Computed values

We ran r2SCAN+rVV10 on C₁₀H₁₅N₅O₄ (P2₁) and found that its electron effective mass for density of states calculations is 2.9 mₑ, its NC (300 K) is 1.3e+20 cm⁻³, its CB1–CB2 separation is 0.20 eV, its effective hole mass is 5.7 mₑ, its hole density-of-states effective mass is 4.4 mₑ and its NV (300 K) is 2.4e+20 cm⁻³.

We ran DFT (r2SCAN) on BaTi(PO₄)₂ (C2/m) and found that its elastic tensor component C46 is -9.3 GPa.